Sr3PbSeS3 in P4/nmm
functional: G0W0 from r2SCAN
N_v*K* (holes, G_0W_0): 11.1
G₀W₀ quasiparticle hole mass in the direction of smallest mass: 0.11 m_0
assured hole complexity factor (G0W0): 11.1
assured G0W0 hole DOS effective mass: 0.85 m_0

scandium(III) sulfide in Fddd, no. 70
functional: G0W0 from r2SCAN
N_v*K* (holes, G_0W_0): 1.6
G₀W₀ quasiparticle hole mass in the direction of smallest mass: 0.81 m_0
one-shot GW effective mass of holes in the heaviest direction: 0.97 m_0
assured hole complexity factor (G0W0): 1.6
assured G0W0 hole DOS effective mass: 1.23 m_0

ZrO2 in Pca21
functional: G0W0 from r2SCAN
N_v*K* (holes, G_0W_0): 1.2
G₀W₀ quasiparticle hole mass in the direction of smallest mass: 1.12 m_0
one-shot GW effective mass of holes in the heaviest direction: 6.46 m_0
assured hole complexity factor (G0W0): 1.2
assured G0W0 hole DOS effective mass: 2.36 m_0

zirconium triselenide in P2₁/m, no. 11
functional: G0W0 from r2SCAN
N_v*K* (holes, G_0W_0): 1.8
G₀W₀ quasiparticle hole mass in the direction of smallest mass: 0.26 m_0
one-shot GW effective mass of holes in the heaviest direction: 3.14 m_0
assured hole complexity factor (G0W0): 1.8
assured G0W0 hole DOS effective mass: 0.95 m_0

BaSr₂O₂(O₂) in I4/mmm, no. 139
functional: G0W0 from r2SCAN
N_v*K* (holes, G_0W_0): 2.4
G₀W₀ quasiparticle hole mass in the direction of smallest mass: 1.12 m_0
assured hole complexity factor (G0W0): 2.2
assured G0W0 hole DOS effective mass: 2.59 m_0

SiC in Pbca
functional: G0W0 from r2SCAN
N_v*K* (holes, G_0W_0): 1.2
G₀W₀ quasiparticle hole mass in the direction of smallest mass: 0.46 m_0
one-shot GW effective mass of holes in the heaviest direction: 1.43 m_0
assured hole complexity factor (G0W0): 1.2
assured G0W0 hole DOS effective mass: 0.89 m_0

MgZnSc₃SbS₈ in P2₁/m, no. 11
functional: G0W0 from r2SCAN
N_v*K* (holes, G_0W_0): 3.4
G₀W₀ quasiparticle hole mass in the direction of smallest mass: 0.84 m_0
one-shot GW effective mass of holes in the heaviest direction: 6.48 m_0
assured hole complexity factor (G0W0): 3.4
assured G0W0 hole DOS effective mass: 3.95 m_0